First-principles data

dissociation of adsorbed SiCl2I into adsorbed SiClI and Cl on Mo/Si-terminated tetragonal MoSi2(110) by r2SCAN+rVV10//rev-vdW-DF2 (remark: the same calculation in rev-vdW-DF2 missed its lab check) -> activation barrier from the adsorbed reactant 0.12 eV